Simulation summary

## MgZn(OH)4 (space group P-3m1)
HSE06 results
calculated band-gap energy: 5.0 eV

## Si4B2As4O17 (space group Cm), gap: G0W0
the Bethe-Salpeter equation (on r2SCAN's bands) results
S1 exciton binding energy (BSE): 1.683 eV
energy offset ΔE of the lowest optically bright exciton from the lowest singlet state: 143 meV
offset above S1 of the lowest singlet exciton that is not optically dark: 0.000 meV
total oscillator strength per unit volume of the lowest-energy bright exciton: 0.26 per nm³
oscillator strength f of the lowest-energy bright exciton, maximized over light polarization: 0.8 per nm³
ΔEST: 484.0 meV

## brannerite-type ThTi2O6
r2SCAN with independent particles and HSE06's gap, at 589 nm results
refractive index at 589 nm: 2.20

## Mg4 O5 Zn1 (space group #139)
r2SCAN results
splitting between the top two valence bands at the VBM: 0.72 eV
closest approach in energy of the next band to the lowest conduction band in the vicinity of the CBM: 2.37 eV
closest approach in energy of the top valence band to the next lower band around the VBM: 0.58 eV

## C1 O3 Sr1 (space group #40)
r2SCAN results
calculated smallest valence-to-conduction band separation at the same k-point: 5.54 eV

## Ag1 Nd1 O6 Ti2 (space group #63)
r2SCAN, of the electrons alone, at long wavelengths results
optical index n: 2.574
birefringence δ: 0.082

## TlPbBiF6 (space group P3m1)
HSE06 results
calculated band-gap energy: 4.6 eV

## Ac1 O4 Sb1 (space group #88)
r2SCAN results
m*_DOS,e: 0.40 m_0
electron effective mass in the lightest direction: 0.40 m_0
m*e along the heaviest axis: 0.41 m_0
vertical energy gap from the conduction band edge to the next band up: 2.13 eV
hole density-of-states effective mass: 21.46 m_0
mh* along the lightest direction: 6.72 m_0

## As1 Pd1 Sr1 (space group #194)
r2SCAN results
enthalpy of formation: -1.1 eV/atom

## K5Na5In2O8 (space group Pmc21), temperature: 300
Boltzmann equation in PET-MAD, on a structure that the potential relaxed and DFT didn't results
average κL at room temperature (MLIP, BTE): 0.87 W m-1 K-1
lattice contribution to the thermal conductivity at room temperature, maximum over all directions (Boltzmann transport, machine-learnt potential): 1.06 W m-1 K-1
min. principal κL (300 K, BTE, MLIP): 0.63 W m-1 K-1
κL,max/κL,min at room temperature (MLIP, BTE): 1.69
directionally averaged lattice thermal conductivity κL of the isotopically pure crystal at room temperature from the phonon BTE with an ML potential: 0.87 W m-1 K-1
phonon ⟨Γ/ω⟩ at room temperature (MLIP, BTE): 6.7 %

## KHgScSe3 (space group P21/m)
r2SCAN+rVV10 results
magnetic moment per atom: 0.0 μB per atom

## Ca1 In5 Ir1 (space group #123)
PBE results
density: 7.93 g cm⁻³
decomposition energy ΔEd (compound minus competing phases): -10 meV/atom
E_coh: 3.27 eV/atom
density of states at the Fermi energy: 0.34 per eV per atom

## Sb1 Si1 Ta1 (space group #129)
r2SCAN results
enthalpy of formation: -0.3 eV/atom

## As2 Au2 Cs3 Cu1 (space group #12)
r2SCAN results
volume: 32 Å^3/atom

## Cl2 Rb1 Tl1 (space group #38)
r2SCAN results
density: 4.67 g cm⁻³
E_coh: 3.05 eV/atom

## antiperovskite La3InN (space group #221)
PBEsol results
ρ(300 K) for 8 nm × 8 nm wire: 48.7 μΩ·cm